{"compound": "Co2O(AsO4)", "space_group": "C2/c, #15", "method": "a study of an altermagnet's splitting in HSE06 (with r2SCAN+U's k-mesh correction)", "remark": "from a coarse k-mesh", "average altermagnetic spin splitting (HSE06) [eV]": 0.056}
{"compound": "Li2CoSiO4", "space_group": "Pmn21", "method": "a test of r2SCAN+U's magnetic order (no splitting calculated)", "average altermagnetic spin splitting (HSE06) [eV]": 0.000}
{"compound": "MnBrCl", "space_group": "Pmn21", "method": "a study of an altermagnet's splitting in HSE06 (with r2SCAN+U+rVV10's k-mesh correction)", "remark": "from a coarse k-mesh", "average altermagnetic spin splitting (HSE06) [eV]": 0.070}
{"compound": "RbOsTaO6", "space_group": "Imma, #74", "method": "a test of r2SCAN+rVV10's magnetic order (no splitting calculated)", "average altermagnetic spin splitting (HSE06) [eV]": 0.000}
{"compound": "CaIrO3-type NaCoF3", "method": "DFT-HSE06", "remark": "from a coarse k-mesh", "average altermagnetic spin splitting (HSE06) [eV]": 0.001}
{"compound": "Mn2O(PO4)", "space_group": "C2/c, #15", "method": "a test of r2SCAN+U+rVV10's magnetic order (no splitting calculated)", "average altermagnetic spin splitting (HSE06) [eV]": 0.000}
{"compound": "Y4MnFe3O12", "space_group": "P21/c", "method": "a study of an altermagnet's splitting in HSE06 (with r2SCAN's k-mesh correction)", "remark": "from a coarse k-mesh", "average altermagnetic spin splitting (HSE06) [eV]": 0.134}
{"compound": "SrV2H6", "space_group": "Fd-3m, #227", "method": "a test of r2SCAN's magnetic order (no splitting calculated)", "average altermagnetic spin splitting (HSE06) [eV]": 0.000}
{"compound": "Ca2MnSbO6", "space_group": "P21/c", "method": "a study of an altermagnet's splitting in HSE06 (with r2SCAN's k-mesh correction)", "remark": "from a coarse k-mesh", "average altermagnetic spin splitting (HSE06) [eV]": 0.015}
{"compound": "Mn2TlAsTe", "space_group": "P4/mmm, #123", "method": "a test of r2SCAN's magnetic order (no splitting calculated)", "average altermagnetic spin splitting (HSE06) [eV]": 0.000}
{"compound": "Ag2FeSiS4", "space_group": "Pc, #7", "method": "a test of r2SCAN's magnetic order (no splitting calculated)", "average altermagnetic spin splitting (HSE06) [eV]": 0.000}
{"compound": "LiCu2F6", "space_group": "P42/mnm", "method": "a test of r2SCAN's magnetic order (no splitting calculated)", "average altermagnetic spin splitting (HSE06) [eV]": 0.000}
{"compound": "Fe2SiO4F", "space_group": "C2/m", "method": "a test of r2SCAN+U's magnetic order (no splitting calculated)", "average altermagnetic spin splitting (HSE06) [eV]": 0.000}
{"compound": "LiCuMnS2", "space_group": "Pccm", "method": "a test of r2SCAN's magnetic order (no splitting calculated)", "average altermagnetic spin splitting (HSE06) [eV]": 0.000}
{"compound": "Fe(OH)2F", "space_group": "Cc, #9", "method": "a study of an altermagnet's splitting in HSE06 (with r2SCAN's k-mesh correction)", "average altermagnetic spin splitting (HSE06) [eV]": 0.051}
{"compound": "Ba2MnTiO6", "space_group": "R-3m, #166", "method": "a test of r2SCAN+U's magnetic order (no splitting calculated)", "average altermagnetic spin splitting (HSE06) [eV]": 0.000}
{"compound": "CsMnHO", "space_group": "Ima2, #46", "method": "a study of an altermagnet's splitting in HSE06 (with r2SCAN's k-mesh correction)", "average altermagnetic spin splitting (HSE06) [eV]": 0.018}
{"compound": "AgMgPt2O6", "space_group": "Cmmm, #65", "method": "a test of r2SCAN's magnetic order (no splitting calculated)", "average altermagnetic spin splitting (HSE06) [eV]": 0.000}
{"compound": "NiMnF4", "space_group": "I4_1md, #109", "method": "a study of an altermagnet's splitting in HSE06 (with r2SCAN's k-mesh correction)", "remark": "from a coarse k-mesh", "average altermagnetic spin splitting (HSE06) [eV]": 0.051}
{"compound": "Sr2CaIrO6", "space_group": "P2_1/c, #14", "method": "a study of an altermagnet's splitting in HSE06 (with r2SCAN's k-mesh correction)", "remark": "from a coarse k-mesh", "average altermagnetic spin splitting (HSE06) [eV]": 0.015}
{"compound": "PrMnGeO5", "space_group": "P-1, #2", "method": "a test of r2SCAN+U's magnetic order (no splitting calculated)", "average altermagnetic spin splitting (HSE06) [eV]": 0.000}
{"compound": "KCoMnF7", "space_group": "P-1, #2", "method": "a test of r2SCAN+U's magnetic order (no splitting calculated)", "average altermagnetic spin splitting (HSE06) [eV]": 0.000}
{"compound": "Cu2CrO5", "space_group": "I4_1/a, #88", "method": "a study of an altermagnet's splitting in HSE06 (with r2SCAN's k-mesh correction)", "average altermagnetic spin splitting (HSE06) [eV]": 0.087}
{"compound": "LiCa2OsO6", "space_group": "P2_1/c, #14", "method": "a test of r2SCAN's magnetic order (no splitting calculated)", "average altermagnetic spin splitting (HSE06) [eV]": 0.000}
{"compound": "ZnFeVO4", "space_group": "Imma", "method": "a test of r2SCAN+U's magnetic order (no splitting calculated)", "average altermagnetic spin splitting (HSE06) [eV]": 0.000}
{"compound": "LiMnO3", "space_group": "Cc, #9", "method": "a test of r2SCAN's magnetic order (no splitting calculated)", "average altermagnetic spin splitting (HSE06) [eV]": 0.000}
{"compound": "NiGeO3", "space_group": "R3c, #161", "method": "a study of an altermagnet's splitting in HSE06 (with r2SCAN+U's k-mesh correction)", "remark": "from a coarse k-mesh", "average altermagnetic spin splitting (HSE06) [eV]": 0.035}
{"compound": "VF4", "space_group": "P2_1/c, #14", "method": "a study of an altermagnet's splitting in HSE06 (with r2SCAN's k-mesh correction)", "average altermagnetic spin splitting (HSE06) [eV]": 0.012}
{"compound": "CaAlIrO5", "space_group": "C2/c, #15", "method": "a test of r2SCAN's magnetic order (no splitting calculated)", "average altermagnetic spin splitting (HSE06) [eV]": 0.000}
{"compound": "CsNb4Cl11", "space_group": "Pmma, #51", "method": "a test of r2SCAN+rVV10's magnetic order (no splitting calculated)", "average altermagnetic spin splitting (HSE06) [eV]": 0.000}
{"compound": "Mn5H2F8", "space_group": "P4_2/mnm, #136", "method": "a study of an altermagnet's splitting in HSE06 (with r2SCAN+U's k-mesh correction)", "remark": "from a coarse k-mesh", "average altermagnetic spin splitting (HSE06) [eV]": 0.158}
{"compound": "MnTiO(PO4)", "space_group": "C2/c", "method": "a study of an altermagnet's splitting in HSE06 (with r2SCAN's k-mesh correction)", "average altermagnetic spin splitting (HSE06) [eV]": 0.022}